First-principles data

Q: What does DFT (r2SCAN) give for Ag2GaBTeSe3 in P1?
A: The formation energy is -0.27 eV/atom.

Task: estimate the SevenNet-l3i5 (machine-learned potential) result for KNaMg2Ge4O10F2 in C2/m.
Answer: formation energy -2.17 eV/atom

Task: estimate the optB88-vdW result for MgSc3Pt2 in P4/mmm, No. 123.
Answer: formation energy -0.90 eV/atom

Q: What does DFT (r2SCAN) give for Hg2SeS in Cmmm, No. 65?
A: The formation energy is -0.21 eV/atom.

Q: What does PET-OMat-S (machine-learned potential) give for Ag4TiTe2S2 in C2, No. 5?
A: The formation energy is -0.39 eV/atom.

Task: estimate the r2SCAN+SOC result for Cd4SSe3 in Pmn21, No. 31 (remark: doubtful: it includes the strain energy of another functional's geometry).
Answer: formation energy -0.77 eV/atom

Task: estimate the DFT (LDA) result for AlGeP in P3m1, No. 156.
Answer: formation energy -0.35 eV/atom

Task: estimate the revTPSS result for VWGe2Si2 in P4mm, No. 99.
Answer: formation energy -0.38 eV/atom

Task: estimate the DFT (r2SCAN) result for Al5As2Sb3 in Imm2, No. 44.
Answer: formation energy -0.39 eV/atom

Q: What does rVV10 give for WVSe2Te2 in P3m1, No. 156?
A: The formation energy is -0.31 eV/atom.

Q: What does vdW-DF2 give for Li2MoOF5 in Cm, No. 8 (remark: doubtful: it includes the strain energy of another functional's geometry)?
A: The formation energy is -2.96 eV/atom.

Task: estimate the DFT (LDA) result for Ta3NbRh4 in I4/mmm.
Answer: formation energy -0.47 eV/atom

Q: What does optB86b-vdW give for Sr2PdPtSn6 in Amm2, No. 38 (remark: doubtful: it includes the strain energy of another functional's geometry)?
A: The formation energy is -0.62 eV/atom.

Task: estimate the DFT (PBEsol) result for FrLaS2 in P63/mmc, No. 194.
Answer: formation energy -1.87 eV/atom

Q: What does MACE-MPA-0 (machine-learned potential) give for BGe2P in I-42d, No. 122?
A: The formation energy is 0.06 eV/atom.

Q: What does MACE-MPA-0 (machine-learned potential) give for Cu3Ga2Al in P4/mmm, No. 123?
A: The formation energy is -0.06 eV/atom.

Q: What does revTPSS give for Au2B2STe2Se in C2 (remark: doubtful: it includes the strain energy of another functional's geometry)?
A: The formation energy is 0.18 eV/atom.

Task: estimate the DFT (r2SCAN) result for Zn4SSe2Te in I-4, No. 82.
Answer: formation energy -0.79 eV/atom

Q: What does DFT (r2SCAN) give for NiRhCu8 in P2/m, No. 10?
A: The formation energy is 0.01 eV/atom.

Task: estimate the DFT (r2SCAN) result for BaZrAs2O8 in P-3m1, No. 164.
Answer: formation energy -2.38 eV/atom

Task: estimate the DFT (r2SCAN) result for Ti4VC4 in I4/m, No. 87.
Answer: formation energy -0.92 eV/atom

Task: estimate the DFT (r2SCAN) result for Gd3GaO6 in R3, No. 146.
Answer: formation energy -3.20 eV/atom

Task: estimate the DFT (PBEsol) result for In2Ga5Sb7 in R3m, No. 160.
Answer: formation energy -0.09 eV/atom

Q: What does PET-OMAD-S (machine-learned potential) give for RbScTe2 in P-3m1?
A: The formation energy is -1.23 eV/atom.